Computed values

- the first transition state in the aqueous cleavage of the Si-O bond of Si(OH)3-OSiH3 (a cluster model of SiO2) by H3PO4, no further explicit waters, etchant at 1 mol/L, associative path; at this point: Si-O forms and H transfer: B3LYP-D4/C-PCM Si-O distance (bond to the leaving group) 1.765 Å, magnitude of the imaginary frequency 254 cm-1, Si-O distance (forming bond) 1.861 Å, angle between the forming bond and the bond to the leaving group 87 degrees
- second transition state in the aqueous cleavage of the Si-O bond of SiF3-OSiH3 (a cluster model of SiO2) by water (helped by acetic acid), 3 further explicit waters, etchant at 1 mol/L, associative path; at this point: Si-O forms: B3LYP-D4/C-PCM Si-O distance (bond to the leaving group) 1.639 Å, magnitude of the imaginary frequency 74 cm-1, Si-O distance (forming bond) 2.993 Å, angle between the forming bond and the bond to the leaving group 178 degrees
- second intermediate in the aqueous cleavage of the Si-O bond of Si(OSiH$_{3}$)(OH)$_{2}$-OH (a cluster model of SiO$_{2}$) by H$_{3}$PO$_{4}$ with H$_{3}$O⁺, 3 further explicit waters, etchant at 1 mol/L, its parts already together, associative path; at this point: adduct: B3LYP-D4/C-PCM Si-O distance (bond to the leaving group) 1.899 Å
- the second transition state in the aqueous cleavage of the Si-O bond of Si(OSiH3)2(OCH3)-OSiH3 (a cluster model of SiO2) by H3PO4, 3 further explicit waters, etchant at 1 mol/L, associative path; at this point: H transfer: B3LYP-D4/C-PCM Si-O distance (bond to the leaving group) 1.657 Å, magnitude of the imaginary frequency 449 cm-1